CsTaAs2 (cesium tantalum arsenide) (I-42d, tetragonal) by PET-MAD-S 1.6 (machine-learned potential) (remark: doubtful: it relaxed to a cell whose proportions differ from the given one's by over 8%) => formation energy -0.40 eV per atom
Zn6SSe2Te3 (Pm) by r2SCAN+D4 (remark: doubtful: it includes the strain energy of another functional's geometry) => formation energy -0.69 eV per atom
Ba4AsBr4Cl (Immm, orthorhombic) by LAK (remark: doubtful: it includes the strain energy of another functional's geometry) => formation energy -2.38 eV per atom
In5NAs4 (Imm2, orthorhombic) by hybrid DFT (HSE06) => formation energy -0.17 eV per atom
Ti2WCu intermetallic (P4/mmm, tetragonal) by r2SCAN-L => formation energy -0.05 eV per atom
Cs2SeI4 (I4/mmm) by DFT (r2SCAN) => formation energy -1.16 eV per atom
La3SbBiAs (C2/c, monoclinic) by r2SCAN+SOC (remark: doubtful: it includes the strain energy of another functional's geometry) => formation energy -1.54 eV per atom
Ti2CuPdGa2 intermetallic (P-6m2, hexagonal) by SCAN => formation energy -0.57 eV per atom